## a-Si3N4 with 4.3 NH2/nm² and 4.3 NH/nm², reaction N-H* + SiMe3(NHSiMe3) → N-SiMe3* + SiMe3(NH2) (SiMe3(NHSiMe3) = hexamethyldisilazane), 1.16 nm² periodic slab, gas held at 10 Pa
transition-state theory on r2SCAN+rVV10 results
remark: not checked against measurements; its edge-sharing tetrahedra may be unusually reactive; one patch of a glass that a learned potential made; the slab has a lower form
Arrhenius activation energy of the gaseous product's desorption step, 250 °C: 0.70 eV
log₁₀ of the Arrhenius prefactor for desorption of the gaseous reaction product, in s⁻¹, at 250 °C: 18.3
base-10 logarithm of the product desorption rate constant in s⁻¹ at 250 °C: 11.6

## OH-terminated α-cristobalite SiO2(101) bearing 4.9 single Si–OH groups per square nanometer, N atom (in C4H12N2Si; bonded to 2 C and Si; N-C 1.38 to 1.46 Å, N-Si 1.74 Å) of the adsorbed product of the step O-SiH(NMe2)2* + H → O-SiH(NMe2)(NMeCH2)* + H2 (earlier: SiH(NMe2)3 binds at O-H and loses NMe2 as HNMe2), θ = 0.61 nm⁻²
HSE06 ΔSCF on r2SCAN+rVV10 geometries results
remark: its lab check passed, but had no case like this; the product may have lower forms
nitrogen 1s ionisation energy referred to the adsorbate-free surface's vacuum level after calibration against a single measured line: 404.81 eV